Simulation summary

Formula & Space group & Theory & Calculated direct gap Eg^dir [eV] \\
\hline
TlBa₂Hf₂TaO₉ & P3̄m1 & HSE & 3.75 \\